DFT results

bare W(110) as against amorphous SiO₂ with 4.1 × 10¹⁴ OH/cm², initial uptake of tetrakis(ethylmethylamido)hafnium after the inhibitor (dimethylamino)trimethylsilane (100 Pa; a layer with a one-molecule gap in each cell wherever it stays), gas-phase precursor at a pressure of 10 Pa | transition-state theory on optB88-vdW//r²SCAN+rVV10 (no better than guessing on published processes) (remark: r2SCAN+rVV10 missed its lab check on sticking probabilities; first steps on ideal surfaces, not a film's selectivity; one patch of a glass that a learned potential made; the slab has a lower form; this approach missed its lab check on selectivity; uptake on SiO2 is rough) | log10[uptake rate on W(110) / uptake rate on SiO₂] at 150 °C: 3.9 | log10[uptake rate on W(110) / uptake rate on SiO₂] at 250 °C: 5.4